Within r2SCAN+rVV10, the orthorhombic LiC(101)/hexagonal BN(0001) interface is found to have a work of separation (WoS) of 0.291 J m-2, a minimum interfacial distance of 2.73 Å and an interface dipole potential step ΔV of 0.266 eV.

Within r2SCAN+rVV10, the tetragonal Bi2O2Se(101)/rhombohedral YOF(0001) interface is found to have a work of separation (WoS) of 0.265 J m-2, a minimum interfacial distance of 2.78 Å and an interface dipole potential step ΔV of 0.132 eV.

Within r2SCAN+rVV10, the tetragonal GeO2(100)/orthorhombic InS(010) interface is found to have a work of separation (WoS) of 1.10 J m-2, a minimum interfacial distance of 2.12 Å and an interface dipole potential step ΔV of 0.513 eV.

the rhombohedral PdCoO2(01-12)/cubic AlAs(110) interface was studied in r2SCAN+rVV10 (remark: this method failed a lab check: work of separation), where its work of separation (WoS) equals 1.25 J m-2.

Within r2SCAN+rVV10, the rhombohedral LaCuO2(01-12)/cubic SrTiO3(100) interface is found to have a work of separation (WoS) of 1.74 J m-2, a minimum interfacial distance of 1.90 Å and an interface dipole potential step ΔV of -1.02 eV.

the hexagonal ZrNi3(0001)/fcc Au(111) interface was studied in r2SCAN+rVV10, where its work of separation (WoS) equals 3.23 J m-2, its minimum interfacial distance equals 2.50 Å and its contact potential difference equals -0.625 eV.

Cmcm InBr(110) on C2/c BiO2(11-1) was studied in r2SCAN+rVV10, where its work of separation (WoS) equals 1.55 J m-2, its minimum interfacial distance equals 2.09 Å and its interface dipole potential step ΔV equals -0.0868 eV.

Within r2SCAN+rVV10, Fm-3m Rh(111) on C2/c Lu2SiO5(11-1) (remark: this method failed a lab check: work of separation) is found to have a work of separation (WoS) of 1.36 J m-2.